Calculations on ordered Mg0.5Hg0.5S (C2/m, No. 12) with SG4 yield a K0 of 33 GPa.
Calculations on Ir3Mg2Sb (P-3m1, No. 164) with DFT-PBEsol yield a K0 of 182 GPa.
Calculations on Cd7SeTe6 (R3m, No. 160) with PET-OMAD-S (machine-learned potential) yield a K0 of 41 GPa.
With hybrid DFT (HSE06), we obtain for Ru4VZr3 (Im-3m, No. 229) a K0 of 203 GPa.
With PET-OMat-S (machine-learned potential), we obtain for AlIn5As6 (P-4m2, No. 115) a K0 of 51 GPa.
With MACE-MPA-0 (machine-learned potential), we obtain for NiRh2MgC (P4/mmm, No. 123) a K0 of 170 GPa.
Calculations on Al6P2AsSb3 (P3m1, No. 156) with DFT-PBEsol yield a K0 of 64 GPa.
Calculations on NaKRbSb (P63mc, No. 186) with PET-OMAD-S (machine-learned potential) yield a K0 of 14 GPa.
With PET-OMat-S (machine-learned potential), we obtain for Ni2Pt3Ru (P3m1, No. 156) a K0 of 234 GPa.
With DFT-PBEsol, we obtain for In2GaSb2As (P3m1) a K0 of 49 GPa.
Calculations on Zn2CuTi3 (P4mm, No. 99) with DFT-PBEsol yield a K0 of 123 GPa.
With PET-OMAD-S (machine-learned potential), we obtain for CaSn2S3 (I4/mmm) a K0 of 58 GPa.
Calculations on BeHgC4N4S4 (I-4, No. 82) with DFT-PBEsol yield a K0 of 7 GPa.
Calculations on CaK2Ge2S4 (C2/m, No. 12) with DFT-PBEsol yield a K0 of 29 GPa.
Calculations on PbAu2BaTe4 (I222, No. 23) with PET-MAD-S 1.6 (machine-learned potential) yield a K0 of 26 GPa.
With DFT-PBEsol, we obtain for Mg4PtAgGe2 (P-6m2) a K0 of 75 GPa.
Calculations on PdBa3As4 (Immm, No. 71) with DFT-PBEsol yield a K0 of 50 GPa.
Calculations on YScCdAg (P4mm) with DFT-PBEsol yield a K0 of 75 GPa.
Calculations on CaRe2O8 (P-3m1) with LDA+U (remark: doubtful: it relaxed to a cell whose proportions differ from the given one's by over 8%) yield a K0 of 45 GPa.
Calculations on CdMg3Ba2Sb4 (C222, No. 21) with hybrid DFT (HSE06) yield a K0 of 36 GPa.
Calculations on Al4ZrY (F-43m, No. 216) with DFT (r2SCAN) yield a K0 of 102 GPa.
Calculations on IrTaSi (F-43m, No. 216) with DFT-PBEsol yield a K0 of 230 GPa.
Calculations on PtMnSe4 (P2/m) with rVV10 (remark: not the ground state) yield a K0 of 45 GPa.
With PET-OMat-S (machine-learned potential), we obtain for MnIrZrMg (F-43m, No. 216) a K0 of 117 GPa.
Calculations on K2Te5 (C2/m, No. 12) with PET-OMAD-S (machine-learned potential) yield a K0 of 20 GPa.
With rVV10, we obtain for Sn3SSe3Te2 (P3m1, No. 156) a K0 of 31 GPa.
Calculations on NiTiHfSi3 (Amm2, No. 38) with DFT-PBEsol yield a K0 of 143 GPa.
With PET-OMAD-S (machine-learned potential), we obtain for ZrYB4 (P6/mmm, No. 191) a K0 of 195 GPa.
Calculations on Pt3W2Nb (P4/mmm, No. 123) with DFT-PBEsol yield a K0 of 299 GPa.
With DFT-PBEsol, we obtain for Al3GaSb3As (Pm, No. 6) a K0 of 56 GPa.
Calculations on aluminum monoxycarbide (R-3m, No. 166) with PET-OMat-S (machine-learned potential) yield a K0 of 183 GPa.
With PBEsol+D3(BJ)-ATM, we obtain for TlIrHfMg (F-43m, No. 216) a K0 of 154 GPa.